First-principles data

When a single gas-phase pair of neutral Ru and I atoms (lowest state found, φ defined by V(r) = (Z_1Z_2e²/4πε_0r)φ(r)) is calculated with scalar-relativistic r²SCAN (remark: not checked against measurements), the screening function φ(0.8 Å) is 0.0155, the screening function φ(0.9 Å) is 0.0110, the screening function φ(1 Å) is 0.00795, the screening function φ(1.1 Å) is 0.00572, the screening function φ(1.2 Å) is 0.00406 and the screening function φ(1.3 Å) is 0.00285.
When the V_O–Mg_Si center in quartz (silica) in No. 154 (global-minimum configuration found for each charge state) is calculated with HSE06 (remark: not checked against measurements), the lowest principal value of the defect elastic dipole, q = -2, Fermi energy at the valence-band maximum (expansion positive) is -3.0 eV, the elastic dipole tensor, middle principal component, q = -2, E_F at VBM, positive if the defect expands the lattice is 3.8 eV and the most positive principal value of the elastic dipole tensor for charge state -2, Fermi level pinned at the VBM (positive for an expansive defect) is 6.7 eV.
When a single Ru adatom on Mo(110) with Sb in a quarter of its top layer is calculated with transition-state theory on PBEsol with r²SCAN+rVV10's prefactor (remark: not checked against measurements; the adatom is partly embedded, or the surface buckles under it; the added element's arrangement is assumed), the per-path rate constant for hopping in the lowest-barrier direction at 25 °C is 1.6e-06 s⁻¹, the per-path rate constant for hopping in the lowest-barrier direction at 100 °C is 0.0070 s⁻¹, the per-path rate constant for hopping in the lowest-barrier direction at 250 °C is 97 s⁻¹ and the per-path rate constant for hopping in the lowest-barrier direction at 400 °C is 19000 s⁻¹.
When Hf_In in indium gallium zinc oxide in No. 160 (ordered host, defect in charge state +1) is calculated with r²SCAN + T-matrix (remark: not checked against measurements; the defect's scattering is probably a little low; a weak resonance can come from the cell's size; the real, disordered material conducts heat much less well), the resonance frequency for phonon scattering is 1.3 THz.
We ran ωB97X-D3(BJ) on gaseous TaF⁺ (quartet, cation of: tantalum monofluoride) and found that its zero-point energy is 0.050 eV and its harmonic frequency is 799 1/cm.
When (Zn, Si) co-doped layered hexagonal AlN with 8.33% Zn and 8.33% Si on the cation sites, layers held flat (ε_xx = ε_yy = -2% referred to the wurtzite phase's (0001) plane, one SQS realization, Al40Zn4Si4N48) is calculated with PBEsol (remark: not checked against measurements), the lattice parameter a is 3.047 angstrom and the lattice constant c is 4.625 angstrom.
When the reaction [C4H11O3Si]* + Ru(tmm)(CO)3 → [C4H11O3Si]Ru(tmm)(CO)2* + CO (Ru(tmm)(CO)3 = tricarbonyl(trimethylenemethane)ruthenium) at a full inhibitor layer of butyltrihydroxysilane (bound by Si(nBu)(OH)3 → SiC4H11O3* + ½ H2; 5.6 per nm²) on clean TiN (100) facet (supercell area 1.78 nm², p_gas = 10 Pa) is calculated with transition-state theory on optB88-vdW//r²SCAN+rVV10 (remark: not checked against measurements; from a constrained structure, not a true saddle; its electronic state is in doubt; the final products' energy is unknown; with estimated vibrations), the log10 of the site-normalised net rate (s⁻¹) at 150 °C, parallel reactions not considered is -95.4, the log10 of the site-normalised net rate (s⁻¹) at 250 °C, parallel reactions not considered is -77.6 and the log10 of the site-normalised net rate (s⁻¹) at 350 °C, parallel reactions not considered is -65.5.
When a Zn atom (bonded to 4 O at 1.88 to 2.07 Å) in In-Zn-O in the amorphous phase (In:Zn at. ratio 1:2) (defect-free, melt-quenched sample 2) is calculated with LAK on r²SCAN geometries (remark: such values missed their lab check; a learned potential made the glass), the ⁶⁷Zn quadrupole coupling C_Q (eQV_zz/h) is -32.1 MHz.
We ran transition-state theory on optB88-vdW//r²SCAN+rVV10 on the reaction Hf(NMe2)4 → Hf(NMe2)3* + NMe2* (Hf(NMe2)4 = tetrakis(dimethylamido)hafnium) at a full inhibitor layer of butanethiol (bound by BuSH → C4H9S* + ½ H2; 5.7 per nm²) on clean Ru(0001) surface (supercell area 1.57 nm², p_gas = 10 Pa) (remark: not checked against measurements; a surface atom is drawn up, over an unknown barrier; from a constrained structure, not a true saddle; with estimated vibrations) and found that its log10(k/s⁻¹) from the adsorbed state at 250 °C is -57.9.
We ran r2SCAN on Ca_i in diamond cubic silicon in No. 227 (total magnetic moment 1 μB for q = +1 and 2 μB for q = 0) (remark: the spin is unsure) and found that its generalized coordinate change ΔQ, charge states +1/0 is 0.37 amu^½ Å and its largest atomic displacement between the +1 and 0 charge states is 0.03 angstrom.
We ran B2GP-PLYP-D3(BJ)//ωB97X-D3(BJ) on the electron-attachment-induced cleavage of vapor-phase Co(O)H2 into neutral Co(O)H and the atomic hydrogen anion (remark: not checked against measurements; the double hybrid and the other functionals disagree; spin-contaminated; a species has a lower, rearranged form; the neutral has a lower form) and found that its thermodynamic energy threshold E_thr at 0 K is -0.37 eV.
We ran PBEsol on Heusler LuPd2In in Fm-3m (r2SCAN structure) and found that its average Fermi velocity is 7.73 ×10⁵ m/s.
When As_N at the (0001) extrinsic stacking fault in gallium nitride in No. 186 (in the q = 0 charge state) is calculated with r2SCAN (remark: not checked against measurements), the ΔE_seg (site adjacent to the fault plane, nearest position, negative = segregation favored) is -0.091 eV, the ΔE_seg (most favorable site near the fault, negative = segregation favored) is -0.104 eV and the Δγ per 1% of sites (dilute random solution estimate) is -3.9 mJ/m².
We ran transition-state theory on ωB97M-V//r²SCAN+rVV10 on the reaction Ru(tmm)(CO)3 → Ru(tmm)(CO)2* + CO (Ru(tmm)(CO)3 = tricarbonyl(trimethylenemethane)ruthenium) at a full inhibitor layer of aniline (bound by aniline + OH* → C6H6N* + H2O; 4.2 per nm²), less one molecule per cell, on amorphous HfO2 with 6.7×10¹⁴ OH/cm² (supercell area 1.19 nm², p_gas = 10 Pa) (remark: not checked against measurements; from a constrained structure, not a true saddle; one patch of a glass that a learned potential made; with estimated vibrations) and found that its log10 of the site-normalised net rate (s⁻¹) at 150 °C, parallel reactions not considered is -18.6, its log10 of the site-normalised net rate (s⁻¹) at 250 °C, parallel reactions not considered is -15.1 and its log10 of the site-normalised net rate (s⁻¹) at 350 °C, parallel reactions not considered is -12.7.
When P42/nmc tetragonal ZrO2, Zn on 6.25% of cation sites, compensating O vacancies on 3.12% of O sites (cell and ions relaxed to zero stress, single Zr30Zn2O62 SQS cell) is calculated with r²SCAN+rVV10, the effective number of nearest neighbors of Zn is 3.9, the mean Zn bond length is 2.003 angstrom, the effective number of nearest neighbors of Zr is 6.6, the mean Zr bond length is 2.150 angstrom, the effective number of nearest neighbors of O is 3.4 and the mean O bond length is 2.145 angstrom.
We ran r²SCAN-D4/SMD//B3LYP-D4 with no outer waters on the aqueous conversion of [Pb(H2PO4)(H2O)4]⁺ (roughly square pyramidal, singlet, ligand bound by 1 phosphoryl O, protonated at phosphoryl O ×2) to [Pb(H2PO4)(H2O)3]⁺ (seesaw, singlet, ligand bound by 1 phosphoryl O, protonated at phosphoryl O ×2) (balanced by liquid water; ligand, in any protonation state: phosphate) (remark: not checked against measurements) and found that its change in standard Gibbs free energy at 25 °C is -2.7 kJ mol⁻¹.